Relaxed structures from a DFT study of N on As's site at the As core of the 90° Shockley partial in BAs (F-43m)

They can include metastable forms and reference structures, such as a clean host or a free molecule. Learned potentials proposed many of the starting structures, and made any amorphous part.

The defect in the dipole's cell (As287B288N, charge -2), relaxed in r2SCAN:
576
Lattice="16.5858 -16.6472 0.0114 18.557 16.6472 -0.0169 0 0 13.5337" pbc="T T T"
As 17.333 -14.204 0.029
B 19.243 -13.492 0.027
As 13.286 -11.448 0.017
As 19.156 -11.42 0.019
B 15.239 -10.739 0.02
B 21.071 -10.697 0.013
As 9.279 -8.691 0.015
As 15.205 -8.656 0.015
As 21.042 -8.644 0.009
B 17.164 -7.963 0.014
As 17.184 -5.887 0.014
B 24.933 -5.262 0.022
B 7.255 -5.172 0.011
B 13.264 -5.175 0.011
B 19.148 -5.199 0.009
As 7.189 -3.078 0.005
As 13.345 -3.087 0.013
B 3.211 -2.429 0.028
B 15.361 -2.414 0.013
As 32.352 -0.374 -0.006
As 15.575 -0.339 0.026
B 17.559 0.348 0.009
B 1.002 0.355 0.047
As 17.792 2.421 0.012
As 29.994 2.362 0.013
As 6.492 2.495 0.008
As 12.062 2.561 0.024
B 25.815 2.967 -0.005
B 19.782 3.11 0.009
B 31.935 3.122 0.011
B 13.999 3.181 0.01
As 25.844 5.1 -0.003
As 14.074 5.232 0.007
As 19.888 5.186 0.008
B 27.835 5.827 -0.001
B 16.018 5.905 0.007
B 21.873 5.865 0.009
As 16.049 7.966 0.005
As 21.904 7.952 0.007
B 23.874 8.647 0.007
B 12.187 8.65 0.005
B 17.992 8.66 0.004
As 12.177 10.687 0.015
As 17.971 10.731 0.002
As 23.857 10.746 0.003
B 14.095 11.385 -0.009
B 19.911 11.43 0.003
As 19.832 13.507 0.004
B 15.914 14.181 -0.014
B 26.887 -2.608 0.068
As 2.996 -0.336 0.074
B 6.743 0.398 0.081
As 27.097 -0.607 0.259
B 11.604 0.576 0.3
B 9.951 0.571 0.994
As 9.326 2.549 1.526
As 10.305 -3.006 1.593
As 29.431 -0.54 1.554
B 7.362 5.975 1.643
As 14.407 -14.219 1.714
B 16.333 -13.503 1.718
As 16.237 -11.43 1.711
As 22.041 -11.392 1.695
B 12.254 -10.79 1.707
B 18.173 -10.73 1.709
As 12.236 -8.677 1.7
As 18.139 -8.658 1.705
As 23.931 -8.642 1.678
B 8.289 -7.972 1.707
B 14.212 -7.97 1.708
B 20.079 -7.959 1.702
B 25.873 -7.995 1.694
As 25.871 -5.971 1.701
As 14.232 -5.874 1.709
As 20.098 -5.896 1.701
As 8.289 -5.843 1.697
B 27.8 -5.316 1.737
B 16.216 -5.194 1.708
B 22.046 -5.218 1.695
B 10.28 -5.126 1.651
As 22.117 -3.154 1.691
As 4.239 -3.105 1.721
As 16.309 -3.114 1.708
B 29.683 -2.564 1.689
B 24.059 -2.5 1.675
B 6.197 -2.365 1.732
B 12.391 -2.35 1.687
B 18.306 -2.428 1.697
As 18.468 -0.354 1.708
As 24.184 -0.422 1.664
B 20.45 0.328 1.686
B 33.232 0.341 1.696
B 14.696 0.366 1.73
As 26.727 2.285 1.739
As 14.898 2.442 1.705
As 20.735 2.396 1.697
As 3.642 2.456 1.712
B 22.777 3.047 1.687
B 28.869 2.965 1.698
B 16.862 3.124 1.706
B 5.518 3.199 1.691
B 11.174 3.32 1.682
As 22.857 5.144 1.694
As 28.824 5.104 1.692
As 16.963 5.197 1.7
As 11.198 5.327 1.686
B 24.859 5.813 1.703
B 13.139 5.942 1.695
B 18.927 5.887 1.7
As 24.876 7.94 1.696
As 13.154 7.978 1.697
As 18.963 7.964 1.698
B 15.085 8.663 1.695
B 20.923 8.655 1.698
As 15.065 10.719 1.693
As 20.907 10.741 1.697
B 16.987 11.421 1.692
B 22.861 11.453 1.697
As 16.9 13.488 1.684
B 18.817 14.199 1.691
As 18.616 16.291 1.705
As 27.786 -3.289 1.762
As 12.729 -0.277 1.771
B 26.152 0.257 1.838
B 3.967 0.376 1.777
As 6.035 -0.264 1.873
As 9.846 -0.232 3.03
B 9.405 -2.296 3.292
B 30.248 0.295 3.329
B 8.349 3.284 3.25
As 8.329 5.306 3.314
As 17.33 -14.206 3.41
B 19.24 -13.491 3.411
As 13.28 -11.455 3.398
As 19.151 -11.425 3.401
B 15.235 -10.745 3.4
B 21.071 -10.717 3.394
As 9.278 -8.691 3.397
As 15.204 -8.662 3.398
As 21.038 -8.662 3.392
B 11.249 -7.957 3.387
B 17.162 -7.968 3.397
B 22.968 -7.977 3.377
As 17.184 -5.892 3.397
As 22.972 -5.939 3.386
As 11.258 -5.836 3.371
B 24.913 -5.317 3.387
B 13.255 -5.159 3.401
B 19.146 -5.202 3.395
B 7.307 -5.114 3.398
As 24.925 -3.303 3.39
As 30.623 -3.2 3.403
As 13.318 -3.062 3.411
As 19.235 -3.131 3.395
As 7.295 -2.975 3.394
B 3.188 -2.434 3.404
B 15.356 -2.407 3.41
B 21.196 -2.45 3.391
As 21.345 -0.376 3.383
As 32.274 -0.382 3.358
As 2.967 -0.341 3.422
As 15.552 -0.333 3.449
B 17.556 0.347 3.423
B 23.301 0.275 3.361
B 0.988 0.353 3.403
B 11.789 0.404 3.445
As 23.712 2.338 3.413
As 17.796 2.42 3.4
As 29.966 2.369 3.376
As 12.022 2.494 3.374
As 6.47 2.561 3.397
B 25.811 2.989 3.449
B 13.974 3.146 3.393
B 19.79 3.106 3.393
B 31.923 3.111 3.381
As 25.841 5.11 3.419
As 14.06 5.211 3.387
As 19.893 5.186 3.39
B 27.837 5.827 3.392
B 16.009 5.894 3.39
B 21.882 5.859 3.389
B 10.248 5.978 3.376
As 10.249 7.999 3.385
As 16.041 7.96 3.387
As 21.914 7.957 3.387
B 12.192 8.642 3.393
B 17.985 8.655 3.388
B 23.89 8.663 3.386
As 12.184 10.673 3.405
As 17.965 10.728 3.386
As 23.885 10.778 3.383
B 14.095 11.392 3.391
B 19.903 11.426 3.386
As 19.815 13.501 3.385
B 15.925 14.182 3.379
B 26.82 -2.602 3.465
As 26.51 -0.598 3.697
B 6.926 0.565 3.698
B 8.57 0.562 4.405
As 24.249 -0.576 4.949
As 9.187 2.53 4.93
As 10.293 -3.005 5.042
B 7.369 5.962 5.032
As 14.388 -14.224 5.097
B 16.322 -13.511 5.1
As 16.231 -11.435 5.095
As 22.037 -11.385 5.094
B 12.278 -10.756 5.09
B 18.168 -10.735 5.093
As 12.252 -8.659 5.081
As 18.134 -8.663 5.091
As 23.934 -8.645 5.067
B 8.288 -7.974 5.09
B 14.221 -7.961 5.088
B 20.074 -7.969 5.085
B 25.87 -7.978 5.085
As 25.869 -5.953 5.091
As 14.241 -5.872 5.087
As 20.091 -5.908 5.087
As 8.289 -5.849 5.086
B 27.805 -5.307 5.102
B 16.224 -5.193 5.09
B 22.035 -5.239 5.082
B 10.274 -5.127 5.068
As 27.782 -3.278 5.126
As 22.095 -3.189 5.088
As 4.219 -3.124 5.086
As 16.322 -3.116 5.097
B 24.03 -2.583 5.107
B 29.643 -2.503 5.087
B 6.155 -2.369 5.084
B 18.319 -2.427 5.099
B 12.342 -2.345 5.123
As 18.5 -0.354 5.104
As 29.467 -0.411 5.07
B 20.48 0.333 5.091
B 33.203 0.338 5.072
B 3.846 0.372 5.124
As 26.977 2.333 5.13
As 14.883 2.442 5.094
As 20.734 2.403 5.091
As 3.637 2.462 5.092
B 16.858 3.121 5.088
B 22.758 3.063 5.097
B 28.949 3.073 5.092
B 5.521 3.218 5.093
B 11.124 3.19 5.064
As 16.961 5.196 5.083
As 22.852 5.156 5.09
As 28.876 5.162 5.081
As 11.17 5.253 5.069
B 24.847 5.843 5.092
B 13.119 5.904 5.079
B 18.927 5.883 5.082
As 13.143 7.951 5.081
As 18.962 7.961 5.079
As 24.871 7.953 5.082
B 15.079 8.646 5.079
B 20.922 8.649 5.079
As 15.064 10.704 5.079
As 20.902 10.734 5.076
B 16.984 11.42 5.078
B 22.854 11.44 5.075
As 16.901 13.493 5.081
B 18.821 14.199 5.081
As 18.619 16.291 5.076
As 5.798 -0.285 5.175
As 12.497 -0.253 5.246
B 27.495 0.289 5.218
B 14.577 0.373 5.152
As 8.676 -0.263 6.409
B 9.135 -2.327 6.666
B 8.345 3.267 6.664
As 8.32 5.297 6.721
As 17.33 -14.205 6.794
B 19.241 -13.493 6.793
As 13.284 -11.449 6.786
As 19.154 -11.421 6.786
B 15.237 -10.74 6.788
B 21.07 -10.698 6.78
As 9.282 -8.687 6.783
As 15.205 -8.656 6.784
As 21.042 -8.645 6.779
B 11.255 -7.966 6.77
B 17.165 -7.963 6.784
B 22.975 -7.956 6.763
As 11.272 -5.857 6.752
As 17.187 -5.886 6.784
As 22.988 -5.912 6.776
B 24.932 -5.264 6.781
B 7.256 -5.172 6.777
B 13.265 -5.174 6.778
B 19.153 -5.198 6.784
As 30.595 -3.207 6.786
As 7.189 -3.079 6.771
As 13.347 -3.086 6.779
As 19.265 -3.127 6.801
B 26.888 -2.601 6.827
B 3.209 -2.43 6.793
B 15.364 -2.414 6.782
B 21.262 -2.449 6.806
As 21.449 -0.385 6.753
As 32.313 -0.375 6.78
As 2.991 -0.337 6.835
As 15.579 -0.339 6.797
B 23.495 0.237 6.763
B 17.567 0.348 6.785
B 30.349 0.28 6.786
B 0.992 0.354 6.805
B 6.743 0.397 6.847
As 23.763 2.327 6.769
As 17.795 2.421 6.782
As 29.985 2.358 6.79
As 6.492 2.494 6.776
As 12.061 2.561 6.793
B 25.829 2.999 6.783
B 19.787 3.109 6.781
B 31.928 3.118 6.781
B 13.998 3.182 6.778
As 25.848 5.118 6.772
As 14.074 5.232 6.775
As 19.89 5.186 6.776
B 27.84 5.834 6.771
B 16.018 5.906 6.773
B 21.875 5.864 6.778
B 10.241 5.974 6.762
As 10.239 8.015 6.774
As 16.048 7.967 6.772
As 21.905 7.952 6.773
B 12.189 8.639 6.771
B 23.875 8.648 6.775
B 17.991 8.661 6.77
As 12.18 10.67 6.777
As 17.97 10.733 6.77
As 23.857 10.747 6.769
B 14.092 11.387 6.763
B 19.909 11.431 6.769
As 19.83 13.508 6.772
B 15.909 14.182 6.776
As 24.969 -3.233 6.866
As 27.136 -0.588 7.005
B 11.602 0.576 7.067
B 9.95 0.57 7.762
As 9.326 2.548 8.295
B 10.28 -5.125 8.417
As 10.305 -3.006 8.358
B 7.363 5.985 8.414
As 14.411 -14.217 8.481
B 16.336 -13.499 8.483
As 16.24 -11.427 8.478
As 22.043 -11.385 8.463
B 12.256 -10.786 8.477
B 18.176 -10.725 8.476
As 12.237 -8.674 8.468
As 18.143 -8.654 8.474
As 23.932 -8.627 8.452
B 8.29 -7.969 8.475
B 14.213 -7.968 8.476
B 20.084 -7.951 8.471
B 25.853 -7.944 8.491
As 14.233 -5.873 8.476
As 20.104 -5.891 8.474
As 25.85 -5.887 8.504
As 8.29 -5.842 8.464
B 27.801 -5.335 8.478
B 16.217 -5.191 8.476
B 22.048 -5.208 8.473
As 27.724 -3.331 8.538
As 22.192 -3.157 8.53
As 4.24 -3.104 8.486
As 16.306 -3.111 8.48
B 29.63 -2.572 8.501
B 6.197 -2.364 8.498
B 12.389 -2.351 8.452
B 18.299 -2.426 8.478
As 24.302 -0.474 8.537
As 29.407 -0.54 8.461
As 18.499 -0.353 8.474
As 12.728 -0.278 8.537
B 20.51 0.331 8.465
B 33.24 0.344 8.462
B 3.967 0.378 8.539
B 14.694 0.367 8.496
As 26.747 2.296 8.507
As 14.898 2.443 8.472
As 20.752 2.401 8.467
As 3.643 2.46 8.477
B 28.874 2.968 8.474
B 16.862 3.126 8.472
B 22.79 3.058 8.472
B 5.519 3.203 8.458
B 11.175 3.317 8.453
As 28.83 5.107 8.465
As 16.963 5.198 8.466
As 22.862 5.151 8.465
As 11.2 5.323 8.461
B 24.862 5.823 8.476
B 13.14 5.943 8.464
B 18.927 5.888 8.466
As 24.877 7.945 8.466
As 13.155 7.978 8.467
As 18.963 7.965 8.463
B 15.086 8.663 8.463
B 20.923 8.658 8.463
As 15.064 10.718 8.462
As 20.907 10.743 8.463
B 16.987 11.423 8.461
B 22.862 11.454 8.463
As 16.905 13.491 8.46
B 18.821 14.201 8.461
As 18.62 16.294 8.467
As 6.034 -0.263 8.637
B 26.217 0.271 8.575
B 24.232 -2.62 8.771
As 9.845 -0.233 9.797
B 8.348 3.288 10.017
B 23.008 -7.914 10.146
As 11.258 -5.836 10.138
B 9.405 -2.296 10.059
As 32.325 -0.369 10.145
B 30.348 0.3 10.118
As 29.987 2.367 10.148
As 12.024 2.49 10.14
B 31.933 3.119 10.149
As 8.33 5.311 10.081
B 10.246 5.989 10.143
B 15.925 14.188 10.15
As 17.338 -14.199 10.176
B 19.248 -13.481 10.177
As 13.287 -11.451 10.166
As 19.162 -11.409 10.168
B 15.239 -10.74 10.168
B 21.085 -10.692 10.161
As 9.28 -8.69 10.165
As 15.207 -8.659 10.165
As 21.062 -8.623 10.16
B 11.249 -7.956 10.154
B 17.164 -7.964 10.164
As 17.186 -5.888 10.164
As 23.024 -5.839 10.159
B 13.253 -5.159 10.168
B 19.147 -5.196 10.163
B 7.307 -5.113 10.165
B 24.927 -4.917 10.165
N 24.962 -3.239 10.169
As 30.618 -3.202 10.171
As 13.313 -3.062 10.177
As 19.24 -3.125 10.165
As 7.296 -2.974 10.161
B 26.526 -2.717 10.197
B 3.193 -2.433 10.17
B 15.346 -2.406 10.175
B 21.202 -2.445 10.166
As 26.987 -0.687 10.186
As 21.413 -0.372 10.167
As 2.973 -0.338 10.186
As 15.555 -0.332 10.21
B 23.393 0.277 10.197
B 0.999 0.358 10.165
B 11.788 0.401 10.212
B 17.563 0.351 10.181
As 23.731 2.34 10.186
As 17.798 2.423 10.162
As 6.47 2.564 10.164
B 25.816 2.989 10.214
B 13.974 3.146 10.16
B 19.791 3.11 10.157
As 25.846 5.11 10.187
As 14.061 5.213 10.155
As 19.894 5.189 10.155
B 27.839 5.83 10.16
B 16.011 5.894 10.156
B 21.881 5.868 10.155
As 10.245 8.017 10.152
As 16.044 7.959 10.153
As 21.914 7.963 10.153
B 12.192 8.65 10.161
B 17.987 8.655 10.155
B 23.89 8.666 10.154
As 12.179 10.681 10.168
As 17.967 10.728 10.152
As 23.885 10.78 10.151
B 14.095 11.391 10.16
B 19.905 11.427 10.152
As 19.822 13.503 10.151
B 6.925 0.567 10.464
B 8.569 0.563 11.171
B 24.19 -2.629 11.576
As 9.188 2.53 11.695
As 12.25 -8.661 11.847
As 23.939 -8.627 11.828
B 25.856 -7.924 11.823
As 25.855 -5.864 11.828
B 22.032 -5.221 11.844
B 10.274 -5.127 11.835
As 22.18 -3.182 11.801
As 10.292 -3.006 11.81
B 29.605 -2.495 11.818
As 24.379 -0.556 11.802
As 29.514 -0.4 11.826
B 20.472 0.337 11.844
B 33.258 0.344 11.841
B 22.753 3.08 11.849
B 11.126 3.188 11.827
As 16.961 5.196 11.849
As 28.875 5.153 11.846
As 11.172 5.25 11.828
B 13.119 5.908 11.846
B 18.927 5.884 11.847
B 7.372 5.974 11.795
As 13.143 7.958 11.848
As 18.962 7.961 11.846
As 24.871 7.953 11.849
B 15.082 8.644 11.845
B 20.922 8.651 11.846
As 15.066 10.699 11.842
As 20.903 10.735 11.843
B 16.987 11.419 11.843
B 22.854 11.441 11.842
As 16.912 13.492 11.839
B 18.83 14.201 11.845
As 18.649 16.297 11.848
As 14.402 -14.22 11.863
B 16.331 -13.504 11.867
As 16.237 -11.43 11.861
As 22.041 -11.376 11.859
B 12.277 -10.758 11.856
B 18.173 -10.729 11.86
As 18.139 -8.659 11.856
B 8.287 -7.974 11.857
B 14.22 -7.961 11.855
B 20.079 -7.959 11.851
As 14.239 -5.873 11.853
As 20.096 -5.901 11.852
As 8.289 -5.849 11.853
B 27.806 -5.292 11.877
B 16.22 -5.192 11.855
As 27.715 -3.271 11.852
As 4.221 -3.122 11.854
As 16.312 -3.116 11.857
B 6.156 -2.368 11.852
B 18.3 -2.425 11.852
B 12.34 -2.345 11.89
As 18.496 -0.351 11.858
As 5.799 -0.283 11.942
B 27.517 0.245 11.932
B 3.847 0.374 11.892
B 14.578 0.373 11.915
As 26.977 2.293 11.874
As 14.883 2.442 11.86
As 20.732 2.407 11.851
As 3.64 2.466 11.859
B 16.857 3.121 11.852
B 28.946 3.06 11.852
B 5.523 3.224 11.859
As 22.848 5.164 11.851
B 24.846 5.842 11.856
As 12.497 -0.255 12.011
As 8.676 -0.262 13.175
B 9.135 -2.327 13.434
B 8.346 3.268 13.427
B 11.253 -7.969 13.536
B 22.976 -7.955 13.526
As 11.27 -5.859 13.519
As 22.988 -5.911 13.533
As 24.961 -3.231 13.483
As 30.599 -3.213 13.511
As 19.259 -3.129 13.529
B 21.246 -2.445 13.51
As 21.387 -0.378 13.524
B 23.371 0.222 13.456
B 30.409 0.293 13.509
As 23.73 2.311 13.503
As 8.321 5.298 13.481
B 10.242 5.975 13.508
As 10.24 8.016 13.508
